Calculated properties

With r2SCAN, we obtain for CrMnAsP (P2_1, #4) (2/2 superlattice) a magnetization M of 0.8 μB per atom.

With MACE-MPA-0 (machine-learned potential), we obtain for LaYIr2AlGa2 (Cm, #8) (2/2 superlattice) a formation enthalpy of -0.8 eV per atom.

With MACE-MPA-0 (machine-learned potential), we obtain for Y4Ru2Zn2BC (P4/mmm, #123) (1/1 superlattice) an average volume per atom of 20 Å³/atom.

Calculations on LaCdSi (I4_1md, #109) with PBEsol yield a formation enthalpy of -0.5 eV per atom.

Calculations on YCo2Ge (Cmcm, #63) with r2SCAN (remark: doubtful) yield a formation enthalpy of -0.4 eV per atom.

With HSE06+D3(BJ), we obtain for GeAsSe (C2/m) a calculated band gap of 1.1 eV.

Calculations on MgCoPtIn (P4/mmm, #123) (1/1 superlattice) with MACE-MPA-0 (machine-learned potential) yield an elastic constant C44 of 84.50 GPa, a VRH Poisson's ratio of 0.356, an aggregate compressional wave velocity VP of 4.017 km s⁻¹, a polycrystalline transverse sound velocity of 1.899 km s⁻¹ and a θD from elastic constants of 253.8 K.

With SevenNet-l3i5 (machine-learned potential), we obtain for LaNiGe2 (Cmcm) a formation enthalpy of -0.8 eV per atom.